With HSE06 on r²SCAN geometries, we obtain for an O atom (bonded to 2 In and 1 Ga; 3.07 Å from the defect) at an O vacancy holding one H (charge +1; as H on metal; the missing O was bonded to 2 In and 1 Ga; nearest metals In at 2.1 Å, In at 2.2 Å, Ga at 2.9 Å, Zn at 3.8 Å and Zn at 4.1 Å) in a-InGaZnO4 at a low density of 5.53 g/cm³ (remark: such values missed their lab check; a learned potential made the glass) a quadrupole coupling C_Q of ¹⁷O of 5.39 MHz.